We ran r2SCAN on Ti2SiC (R-3m) (partner: Mg(0001)) and found that its r2SCAN work of adhesion to Mg(0001) is 2.78 J m⁻².
We ran r2SCAN on ThMg2Si2 (P4/mmm, No. 123) (partner: Mg(0001)) and found that its r2SCAN work of adhesion to Mg(0001) is 1.54 J m⁻² and its wetting ratio with the magnesium (0001) surface calculated using the r²SCAN meta-GGA is 1.26.
We ran r2SCAN on Sc2B2O (Amm2) and found that its r2SCAN work of adhesion to Mg(0001) is 1.43 J m⁻² and its wetting ratio with the magnesium (0001) surface calculated using the r²SCAN meta-GGA is 1.17.
When Ti3MoN (Pm-3m, No. 221) (partner: Mg(0001)) is calculated with r2SCAN, the r2SCAN work of adhesion to Mg(0001) is 2.51 J m⁻².
We ran r2SCAN on Zr3SiB5 (P-62m) (partner: Mg(0001)) and found that its r2SCAN work of adhesion to Mg(0001) is 2.52 J m⁻².
When Ti2ReN (R-3m, No. 166) (partner: Mg(0001)) is calculated with r2SCAN, the r2SCAN work of adhesion to Mg(0001) is 1.68 J m⁻², the wetting ratio with the magnesium (0001) surface calculated using the r²SCAN meta-GGA is 1.38 and the interfacial energy with Mg(0001) (r2SCAN) is 0.65 J m⁻².
We ran r2SCAN on Sc2NbMoC3H (R3m, No. 160) and found that its r2SCAN work of adhesion to Mg(0001) is 3.09 J m⁻² and its wetting ratio with the magnesium (0001) surface calculated using the r²SCAN meta-GGA is 2.53.
When Zr3BeB5 (Cmcm, No. 63) (partner: Mg(0001)) is calculated with r2SCAN, the r2SCAN work of adhesion to Mg(0001) is 3.64 J m⁻² and the wetting ratio with the magnesium (0001) surface calculated using the r²SCAN meta-GGA is 2.98.
We ran r2SCAN on Sc2NbWC3H (R-3m, No. 166) and found that its r2SCAN work of adhesion to Mg(0001) is 0.65 J m⁻², its interfacial energy with Mg(0001) (r2SCAN) is 0.46 J m⁻² and its wetting ratio with the magnesium (0001) surface calculated using the r²SCAN meta-GGA is 0.53.